DFT results

formula, symmetry, system, theory, remark, maximum zone-center phonon frequency (no LO-TO splitting) [cm-1]
tetragonal TaPd2In, P4/mmm, -, DFT-PBEsol, without LO-TO splitting, 185
monoclinic CsKAg2ZrS4, P2, +1.2% biaxial strain parallel to (010), DFT-PBEsol, without LO-TO splitting, 371